{"formula": "K₄BeP₂", "sg": "R3̄m", "xc": "DFT-r2SCAN", "electronic permittivity by r2SCAN": 3.99}
{"formula": "Ba4P2O", "sg": "Cmce", "xc": "DFT-r2SCAN", "electronic permittivity by r2SCAN": 7.08}
{"formula": "Li2TiO3", "sg": "Immm", "xc": "DFT-r2SCAN", "electronic permittivity by r2SCAN": 4.93}
{"formula": "3R-MoS₂", "sg": "R3m", "xc": "DFT-r2SCAN", "electronic permittivity by r2SCAN": 11.75, "measured": "MoS2 (2H, P63/mmc): electronic permittivity = 6.25 (along c, infrared reflectivity)"}
{"formula": "Fr₃Bi₂Cl₉", "sg": "R3m", "xc": "DFT-r2SCAN", "electronic permittivity by r2SCAN": 3.24}
{"formula": "Na₅VO₄(SO₄)", "sg": "Pmn2₁", "xc": "DFT-r2SCAN", "electronic permittivity by r2SCAN": 2.23}
{"formula": "CaAl2Si2-type BaCd₂As₂", "xc": "DFT-r2SCAN", "electronic permittivity by r2SCAN": 11.73}
{"formula": "Ba3Si2B6O16", "sg": "P-1", "xc": "DFT-r2SCAN", "electronic permittivity by r2SCAN": 2.89}
{"formula": "BiPoCl", "sg": "P3m1", "xc": "DFT-r2SCAN", "electronic permittivity by r2SCAN": 10.08}
{"formula": "MoSb2O6", "sg": "P-1", "xc": "DFT-r2SCAN", "electronic permittivity by r2SCAN": 5.42}
{"formula": "NaHSe", "sg": "Cc", "xc": "DFT-r2SCAN", "electronic permittivity by r2SCAN": 2.72}
{"formula": "AgCuS", "sg": "Cmcm", "xc": "DFT-r2SCAN", "electronic permittivity by r2SCAN": 10.24}
{"formula": "SrCa₂F₆", "sg": "Immm", "xc": "DFT-r2SCAN", "electronic permittivity by r2SCAN": 2.19}
{"formula": "Be₃P₄O₁₃", "sg": "P1", "xc": "DFT-r2SCAN", "electronic permittivity by r2SCAN": 2.28}
{"formula": "Pb2CdTeO6", "sg": "P21/c", "xc": "DFT-r2SCAN", "electronic permittivity by r2SCAN": 5.34}
{"formula": "Ba₂SbCl", "sg": "Pnma", "xc": "DFT-r2SCAN", "electronic permittivity by r2SCAN": 6.41}
{"formula": "SrLu₂O₄", "sg": "Cmcm", "xc": "DFT-r2SCAN", "electronic permittivity by r2SCAN": 3.93}
{"formula": "Cs2MgHgF6", "sg": "Fm-3m", "xc": "DFT-r2SCAN", "electronic permittivity by r2SCAN": 2.58}
{"formula": "SrTaO2N", "sg": "Pmc21", "xc": "DFT-r2SCAN", "electronic permittivity by r2SCAN": 5.88}
{"formula": "kyawthuite (BiSbO4)", "sg": "C2/c", "xc": "DFT-r2SCAN", "electronic permittivity by r2SCAN": 5.00}
{"formula": "Tl₂BrCl", "sg": "R3̄m", "xc": "DFT-r2SCAN", "electronic permittivity by r2SCAN": 4.30}
{"formula": "CsAgCl2", "sg": "P4/mbm", "xc": "DFT-r2SCAN", "electronic permittivity by r2SCAN": 2.99}
{"formula": "AlP₃O₉", "sg": "P6̄c2", "xc": "DFT-r2SCAN", "electronic permittivity by r2SCAN": 2.31}
{"formula": "Li3PaSe4", "sg": "P2/c", "xc": "DFT-r2SCAN", "electronic permittivity by r2SCAN": 6.85}